Task: estimate the r²SCAN+rVV10 result for Al on the Mg site in orthorhombic Mg2LaPd (space group Cmcm, no. 63) (1-in-12 replacement).
Answer: energy of substitution -0.51 eV

Q: What does PET-OMat-S+D3(BJ) (machine-learned potential) give for Se on the S site in tetragonal AgCuHgSiS4 (space group I-4, no. 82) (1-in-16 replacement)?
A: The energy of substitution is 0.45 eV.